Calculated properties

chernovite (YAsO₄), (110) face, 10.0 Å thick film / LDA (remark: doubtful: it includes the strain energy of another functional's geometry) / surface energy 1.08 J m⁻²
(010)-oriented Mg₅Cd surface [C2/m, No. 12], 14.3 Å thick film / PET-OMAD-S (machine-learned potential) / surface energy 0.76 J m⁻²